Simulation summary

Formula  Case  Functional  Remark  Result
the reaction CH2CHC* → CHCHC* + H* on Si-terminated tetragonal MoSi2(112)  -  harmonic transition-state theory on r2SCAN+rVV10//rev-vdW-DF2  the same calculation in rev-vdW-DF2 missed its lab check on barriers  base-10 logarithm of the forward reaction rate constant in s⁻¹ at 200 °C -3.1; base-10 logarithm of the forward reaction rate constant in s⁻¹ at 300 °C -0.2; base-10 logarithm of the forward reaction rate constant in s⁻¹ at 400 °C 1.8; base-10 logarithm of the per-site reverse rate constant in s⁻¹ at 300 °C and unit coverages 0.1
reaction Al(N(CH3)2)2(CH3)* → Al(N(CH3)2)(CH3)* + N(CH3)2* on Al-terminated γ-TiAl(110)  -  harmonic transition-state theory on rev-vdW-DF2  this method missed its lab check on barriers  base-10 logarithm of the forward reaction rate constant in s⁻¹ at 200 °C 5.4; base-10 logarithm of the forward reaction rate constant in s⁻¹ at 300 °C 6.8; base-10 logarithm of the forward reaction rate constant in s⁻¹ at 400 °C 7.8; base-10 logarithm of the per-site reverse rate constant in s⁻¹ at 300 °C and unit coverages 6.1; base-10 logarithm of the reactive sticking coefficient at 300 °C 0.0
HCOO(ads) → CO2(ads) + H(ads) on the Ru(10-11) surface  -  harmonic transition-state theory on optB88-vdW//rev-vdW-DF2  the same calculation in rev-vdW-DF2 missed its lab check on barriers  base-10 logarithm of the forward reaction rate constant in s⁻¹ at 200 °C 6.4; base-10 logarithm of the forward reaction rate constant in s⁻¹ at 300 °C 7.5; base-10 logarithm of the forward reaction rate constant in s⁻¹ at 400 °C 8.2; base-10 logarithm of the per-site reverse rate constant in s⁻¹ at 300 °C and unit coverages 7.5
bond-breaking step CH2C(O)CHC(CH2)O* → CH2C(O)CHC(CH)O* + hydrogen adatom on rhodium (111) with a preadsorbed CO density of 6.0 nm⁻²  surface cell area 1.01 nm²  harmonic transition-state theory on r2SCAN+rVV10//rev-vdW-DF2  the same calculation in rev-vdW-DF2 missed its lab check on clean surfaces' barriers; the slab's lower magnetic state isn't used  base-10 logarithm of the forward reaction rate constant in s⁻¹ at 200 °C 1.8; base-10 logarithm of the forward reaction rate constant in s⁻¹ at 300 °C 3.8; base-10 logarithm of the forward reaction rate constant in s⁻¹ at 400 °C 5.2; base-10 logarithm of the per-site reverse rate constant in s⁻¹ at 300 °C and unit coverages 8.1
the reaction Al(CH3CH(CH2)CH3)Cl2* → AlCl2* + CH3CH(CH2)CH3* on Al/Sc-terminated Al3Sc(111)  -  harmonic transition-state theory on optB88-vdW//rev-vdW-DF2  the same calculation in rev-vdW-DF2 missed its lab check on barriers  base-10 logarithm of the forward reaction rate constant in s⁻¹ at 200 °C 3.3; base-10 logarithm of the forward reaction rate constant in s⁻¹ at 300 °C 4.9; base-10 logarithm of the forward reaction rate constant in s⁻¹ at 400 °C 6.1; base-10 logarithm of the per-site reverse rate constant in s⁻¹ at 300 °C and unit coverages 7.6; base-10 logarithm of the reactive sticking coefficient at 300 °C 0.0
reaction Ti(CH3CH(CH3)O)(NH)* → Ti(CH3CH(CH3)OH)N* on N/Ti-terminated TiN(100)  -  harmonic transition-state theory on RPBE//rev-vdW-DF2  -  base-10 logarithm of the forward reaction rate constant in s⁻¹ at 200 °C -8.3; base-10 logarithm of the forward reaction rate constant in s⁻¹ at 300 °C -4.6; base-10 logarithm of the forward reaction rate constant in s⁻¹ at 400 °C -2.0; log10 of the reverse rate coefficient in s⁻¹ at 300 °C 10.6
MoO2I2(ads) → MoO2I(ads) + I(ads) on the Mo(110) surface  -  harmonic transition-state theory on optB88-vdW//rev-vdW-DF2  the same calculation in rev-vdW-DF2 missed its lab check on barriers; it probably has a faster way to split  base-10 logarithm of the forward reaction rate constant in s⁻¹ at 200 °C 9.6; base-10 logarithm of the forward reaction rate constant in s⁻¹ at 300 °C 10.2; base-10 logarithm of the forward reaction rate constant in s⁻¹ at 400 °C 10.5; base-10 logarithm of the reactive sticking coefficient at 300 °C 0.0
the reaction SiF2I* → SiF2* + I* on Si-terminated NiSi2(111)  -  harmonic transition-state theory on RPBE//rev-vdW-DF2  -  base-10 logarithm of the forward reaction rate constant in s⁻¹ at 200 °C 4.1; base-10 logarithm of the forward reaction rate constant in s⁻¹ at 300 °C 5.5; base-10 logarithm of the forward reaction rate constant in s⁻¹ at 400 °C 6.6; base-10 logarithm of the per-site reverse rate constant in s⁻¹ at 300 °C and unit coverages 5.8